Compound & Case & Theory & Remark & Quadrupole coupling C_Q of ¹⁷O [MHz] \\
\hline
amorphous InGaZnO4 of low density (4.75 g/cm³) & O atom (bonded to 1 Ga and 3 Zn at 1.91 to 2.12 Å), defect-free, quenched sample 1 & HSE06 on r²SCAN geometries & such values missed their lab check; a learned potential made the glass & -2.45 \\